Simulation summary

| Formula | Case | Functional | Remark | Mean ΔEr per molecule [eV] |
|---|---|---|---|---|
| amorphous HfO2 with 6.7×10¹⁴ OH/cm² | full inhibitor layer of FC6H4NH2 (bound by FC6H4NH2 + OH* → C6H5NF* + H2O), 1.19 nm² surface unit cell, packing density 3.3 molecules/nm² | HSE06-D3(BJ)//r2SCAN+rVV10 | r2SCAN+rVV10 missed its lab check on layers' densities and losses; one patch of a glass that a learned potential made | -0.01 |
| Si0.5Ge0.5(100) whose mixed Si-Ge dimers bear OH on Si and H on Ge, on alternating sides of the row | full inhibitor layer of (dimethylamino)trimethylsilane (bound by SiMe3(NMe2) + H* → SiC3H9* + C2H7N), 1.22 nm² surface unit cell, packing density 3.3 molecules/nm² | HSE06-D3(BJ)//r2SCAN+rVV10 | r2SCAN+rVV10 missed its lab check on layers' densities and losses | -1.08 |
| clean (100)-oriented TiN surface | full inhibitor layer of benzoic acid (bound by PhCOOH → C7H5O2* + ½ H2), 1.78 nm² surface unit cell, packing density 5.6 molecules/nm² | rev-vdW-DF2//r2SCAN+rVV10 | r2SCAN+rVV10 missed its lab check on layers' densities and losses; its electronic state is in doubt | -2.28 |
| bare cubic TaN(100), distorted | full inhibitor layer of acetic acid (bound by AcOH → C2H3O2* + ½ H2), 1.54 nm² cell, 5.2 molecules per nm² | RPBE//r2SCAN+rVV10 | r2SCAN+rVV10 missed its lab check on layers' densities and losses; its electronic state is in doubt; r2SCAN+rVV10's magnetism here may be an artefact | -2.11 |
| bare (0001) face of ruthenium | full inhibitor layer of imidazole (bound by imidazole → C3H3N2* + ½ H2), 1.57 nm² surface unit cell, packing density 4.4 molecules/nm² | RPBE//r2SCAN+rVV10 | r2SCAN+rVV10 missed its lab check on layers' densities and losses; this form may be reached only by further steps | 0.44 |